Calculated properties

DFT-r2SCAN gives cubic PuSi [F-43m, No. 216] (remark: not the ground state; without LO-TO splitting) a top optical phonon of 232 cm⁻¹.
PET-OMat-S (machine-learned potential) gives CrPd12 [Im-3] (remark: not the ground state; without LO-TO splitting) a top optical phonon of 212 cm⁻¹.
SevenNet-0 (machine-learned potential) predicts that tetragonal YbPd2Pt [P4/mmm, No. 123] (remark: without LO-TO splitting) has a top optical phonon of 143 cm⁻¹.
PBEsol+D3(BJ) gives tetragonal CsAuBr2I [I4/mmm, No. 139] (remark: doubtful: this method may have relaxed the cell to another structure than the given one; without LO-TO splitting) a top optical phonon of 186 cm⁻¹.
DFT-PBEsol gives cubic Ba2WTiO6 [Fm-3m, No. 225] (remark: without LO-TO splitting) a top optical phonon of 711 cm⁻¹.
DFT (LDA) predicts that FeCo2Ga [P4/mmm] (remark: without LO-TO splitting) has a top optical phonon of 307 cm⁻¹.
DFT-PBEsol predicts that tetragonal SrCuSe2 [P4/mmm, No. 123] (remark: without LO-TO splitting) has a top optical phonon of 227 cm⁻¹.
DFT-HSE06 predicts that cubic Pd3Se4 [Fd-3m, No. 227] (remark: without LO-TO splitting) has a top optical phonon of 249 cm⁻¹.
MACE-MPA-0 (machine-learned potential) predicts that trigonal Pd2AuCuSn4 [P-3m1, No. 164] (remark: without LO-TO splitting) has a top optical phonon of 197 cm⁻¹.
DFT-PBEsol predicts that monoclinic MgSc2Se2S2 [C2, No. 5] (remark: without LO-TO splitting) has a top optical phonon of 347 cm⁻¹.
MACE-MPA-0 (machine-learned potential) predicts that SrVCoP2 [I-4m2] (remark: without LO-TO splitting) has a top optical phonon of 350 cm⁻¹.
HSEsol gives tetragonal MgGa6Al [P4/mmm, No. 123] (remark: without LO-TO splitting) a top optical phonon of 236 cm⁻¹.
PET-OMAD-S (machine-learned potential) predicts that cubic Y4Ir7Si6 [Im-3m, No. 229] (remark: without LO-TO splitting) has a top optical phonon of 380 cm⁻¹.
PET-OMat-S (machine-learned potential) predicts that tetragonal Al4NbGa3 [I4/mmm, No. 139] (remark: without LO-TO splitting) has a top optical phonon of 276 cm⁻¹.
GFN1-xTB (tight binding) gives trigonal In4NPAs2 [P3m1, No. 156] (remark: without LO-TO splitting) a top optical phonon of 441 cm⁻¹.
DFT-PBEsol gives rhombohedral Cu3TaS3Te [R3m, No. 160] (remark: without LO-TO splitting) a top optical phonon of 409 cm⁻¹.
PET-OMat-S (machine-learned potential) predicts that monoclinic Zr4IrPdP2 [Pm, No. 6] (remark: without LO-TO splitting) has a top optical phonon of 310 cm⁻¹.
DFT-HSE06 gives tetragonal Sc2RuNi [P4/mmm, No. 123] (remark: without LO-TO splitting) a top optical phonon of 329 cm⁻¹.
SevenNet-l3i5 (machine-learned potential) gives orthorhombic Ta5Sb [Cmmm, No. 65] (remark: doubtful: it relaxed to a cell whose proportions differ from the given one's by over 8%; without LO-TO splitting) a top optical phonon of 163 cm⁻¹.
PET-OMAD-S (machine-learned potential) predicts that trigonal TiMo2Si2C5 [P3m1, No. 156] (remark: without LO-TO splitting) has a top optical phonon of 810 cm⁻¹.
SevenNet-l3i5 (machine-learned potential) gives orthorhombic BaSrGa2H10 [Imm2, No. 44] (remark: without LO-TO splitting) a top optical phonon of 2111 cm⁻¹.
PET-OMat-S (machine-learned potential) predicts that Si6Sn5 [C2/c] (remark: without LO-TO splitting) has a top optical phonon of 351 cm⁻¹.
DFT-PBEsol gives tetragonal Pb4Zr3O10 [I4/mmm, No. 139] (remark: without LO-TO splitting) a top optical phonon of 733 cm⁻¹.
SevenNet-l3i5 (machine-learned potential) gives cubic Mn2FeSi [F-43m, No. 216] (remark: without LO-TO splitting) a top optical phonon of 325 cm⁻¹.
MACE-MPA-0 (machine-learned potential) gives MgPt5Pd2 [I4/mmm] (remark: without LO-TO splitting) a top optical phonon of 270 cm⁻¹.
vdW-DF-cx predicts that TiSn [P63/mmc] (remark: without LO-TO splitting) has a top optical phonon of 271 cm⁻¹.
MACE-MPA-0+D3(BJ) (machine-learned potential) gives C6H13ClN2 [Cmc21] (remark: without LO-TO splitting) a top optical phonon of 3051 cm⁻¹.
MACE-MPA-0 (machine-learned potential) predicts that tetragonal Sc4Rh3Cu [P4/mmm, No. 123] (remark: without LO-TO splitting) has a top optical phonon of 249 cm⁻¹.
PET-OMat-S (machine-learned potential) gives rhombohedral NaYCl2Br2 [R3m, No. 160] (remark: without LO-TO splitting) a top optical phonon of 235 cm⁻¹.
MACE-MPA-0 (machine-learned potential) predicts that hemusite (Cu6SnMoS8) (remark: without LO-TO splitting) has a top optical phonon of 435 cm⁻¹.
PET-OMat-S (machine-learned potential) predicts that cubic MgIrRhAl [F-43m, No. 216] (remark: without LO-TO splitting) has a top optical phonon of 343 cm⁻¹.
DFT-PBEsol predicts that MgAu5Ag2 [I4/mmm] (remark: without LO-TO splitting) has a top optical phonon of 231 cm⁻¹.